Crystal, Space group, System, Method, Result
B1 NbC, -, "(111) biaxial strain, ε_∥ = -4.5%, ε_⊥ = 0", DFT (PBEsol), mean nearest-neighbour (NN) spacing 2.158 angstrom; minimum first-shell distance around C 2.158 angstrom; maximum distance from C to its first-shell neighbors 2.158 angstrom
MgZn₄S₅, R3m, same cell size and shape as CdZn₄S₅, DFT (PBEsol), mean nearest-neighbour (NN) spacing 2.347 angstrom; mean bond length between the Mg site and its 4 nearest neighbours 2.421 angstrom
WMoS₄, -, "freestanding sheet, same cell size and shape as WMoSe₄", DFT (PBE), mean nearest-neighbour (NN) spacing 2.444 angstrom; distance between the outermost atomic planes 3.049 angstrom; mean bond length between the S site and its 3 nearest neighbours 2.449 angstrom
NbZrN₂, P3m1, "+0.75% shear, axes [0001] and [11̄00]", DFT (PBEsol), mean nearest-neighbour (NN) spacing 2.034 angstrom; minimum first-shell distance around N 1.987 angstrom; maximum distance from N to its first-shell neighbors 2.130 angstrom
PtSSe, P3m1, "uniaxial ε_[11̄00] = +2%, ε_⊥ = 0", PBE+D3(BJ), mean nearest-neighbour (NN) spacing 2.461 angstrom; minimum first-shell distance around S 2.423 angstrom; maximum distance from S to its first-shell neighbors 2.453 angstrom
Au₅Ag₆Al₃, P3m1, same cell size and shape as Au₅Ag₆In₃, DFT (PBEsol), mean nearest-neighbour (NN) spacing 2.843 angstrom; mean bond length between the Al site and its 12 nearest neighbours 2.892 angstrom
Ag6GeCrS8, Pm, "+2% biaxial strain in the (010) plane, other dimensions held", DFT (PBEsol), mean nearest-neighbour (NN) spacing 2.299 angstrom; minimum first-shell distance around S 2.095 angstrom; maximum distance from S to its first-shell neighbors 2.522 angstrom
InSnO₃Br, Pmmm, "(001) biaxial strain, ε_∥ = +2.4%, ε_⊥ = 0", DFT (PBEsol), mean nearest-neighbour (NN) spacing 2.146 angstrom; minimum first-shell distance around In 2.008 angstrom; maximum distance from In to its first-shell neighbors 2.008 angstrom